Calculated properties

With r²SCAN, we obtain for the (011) surface of V8O15 (space group P-1) (ending in O over O and 2 O) an E_vac − E_F of 4.87 eV.